## GeTiO4 (space group Cmmm)
DFT (PBEsol) results
remark: doubtful
lowest optical phonon at the zone centre (negative if imaginary): 118.5 cm⁻¹

## WMoSi4 (space group P2), (001) in-plane biaxial strain of +1.5%
HSE06 hybrid DFT results
remark: doubtful: it includes the strain energy of another functional's geometry
energy relative to the unstrained cell: 5.765 meV/atom

## ZrTiO4 (space group I-4m2), -2% biaxial strain in the (001) plane
DFT-LDA results
energy relative to the unstrained cell: 8.900 meV/atom
mean in-plane stress, positive in tension: -5.508 GPa

## V2SeO4F2 (space group Imma)
r2SCAN meta-GGA results
largest spin moment on one atom: 1.860 μB

## CuZn2AlSe4 (space group I-42m)
DFT (PBE) results
volume: 23.0 Å³ per atom

## PbHfNP, atomically thin sheet, biaxial in-plane strain ε = +1.5%
DFT-LDA results
remark: doubtful
work function: 4.86 eV

## Li4AgInSn2 (space group R-3m), -0.75% axial strain in the [11-20] direction
PET-OMat-S (machine-learned potential) results
volume: 18.6 Å³ per atom

## IrAgCd4Ga2 (space group R3m)
r2SCAN meta-GGA results
remark: doubtful: it includes the strain energy of another functional's geometry
formation energy: -0.01 eV per atom

## Ni2Cu3 (space group R-3m)
DFT (PBEsol) results
density of states within about 0.2 eV of the Fermi level: 0.678 states/eV per atom
spin polarisation near the Fermi level: -14.23 %

## zinc-blende SnGe, P = 6 GPa
AM05 results
density of states at the Fermi level: 0.011 states/eV per atom

## KBaH3 (space group Pm-3m)
DFT (PBEsol) results
volume: 19.9 Å³ per atom

## h-BN-type MgO
DFT (PBE) results
theoretical smallest direct gap: 3.424 eV
experiment: MgO (Fm-3m): band gap = 7.6 eV